DFT results

Q: What does WC give for Cl substituting for S in a sheet of SrS2O6 (25% Cl) (remark: doubtful)?
A: The ionization energy is 6.19 eV.

Q: What does HSE12 give for the (110) face of Ag2HgGeS2Te2 [Fmm2, No. 42] (15.0 Å thick film) (remark: doubtful: this k-mesh is coarse for a metal)?
A: The ionization energy is 5.55 eV.

Task: estimate the SCAN+rVV10 result for the (010) surface of KAuCdS2 [P2/c] (5.3 Å film).
Answer: ionization energy 4.99 eV

Q: What does rev-vdW-DF2 give for the (11-20) face of AlBiS2 [R-3m, No. 166] (10.5 Å thick film)?
A: The ionization energy is 5.02 eV.